Simulation summary

Ca2Cu4Ga3Mg in P-4m2
functional: LDA
remark: doubtful: it includes the strain energy of another functional's geometry
ΔHf: -0.26 eV atom⁻¹

HfIrO6Sr2 in C2/m
functional: MACE-MPA-0 (machine-learned potential)
ΔHf: -2.66 eV atom⁻¹

AgBa2CoN2 in Pmmm
functional: AM05
remark: doubtful: it includes the strain energy of another functional's geometry
ΔHf: -0.37 eV atom⁻¹

O6PdTa2 in P-421m
functional: LDA
remark: doubtful: it includes the strain energy of another functional's geometry
ΔHf: -2.46 eV atom⁻¹

BGa2In2Sb5 in R3m
functional: r²SCAN
ΔHf: 0.04 eV atom⁻¹

CaIr2In2 in I4/mmm, started as I4/mmm
functional: LDA
remark: doubtful: it includes the strain energy of another functional's geometry
ΔHf: -0.22 eV atom⁻¹

CoCu4Nb in F-43m
functional: r²SCAN
ΔHf: 0.13 eV atom⁻¹

LiO2Y in P4/nmm
functional: LDA
remark: doubtful: it includes the strain energy of another functional's geometry
ΔHf: -3.20 eV atom⁻¹

AuBiTe in C2/c
functional: PET-OMAD-S (machine-learned potential)
remark: doubtful: it relaxed to a cell whose proportions differ from the given one's by over 8%
ΔHf: -0.10 eV atom⁻¹

CuMn3Ni7Pt in Pmmm
functional: PBEsol
ΔHf: -0.10 eV atom⁻¹

AsCaLi2P in Cm
functional: r²SCAN
ΔHf: -0.96 eV atom⁻¹

F2O6P2Ti in P-3
functional: vdW-DF-C09
remark: doubtful: it includes the strain energy of another functional's geometry
ΔHf: -2.56 eV atom⁻¹